Computed values

Within r2SCAN+D4, silica [P6₂22] (-2% biaxial strain parallel to (112̄0)) is found to have a computed band gap of 6.34 eV. Measurements on unstrained SiO2 (amorphous, fused silica) find a band gap of 9.0 eV (298 K).
Within B3PW91, GeSc₂Se₄ [I4̄m2] is found to have a computed band gap of 1.59 eV.
Nb₂CGe [P6₃/mmc] (keeping the Nb₂CIn lattice) was studied in r2SCAN+SOC, where its computed band gap equals 0.00 eV. In the lab, unstrained Nb2CGe (P63/mmc) shows a band gap of 0 eV (a metal, no gap).
Rb₂HgF₄ [I4/mmm] (pressure: 1 GPa) was studied in AM05, where its computed band gap equals 2.14 eV.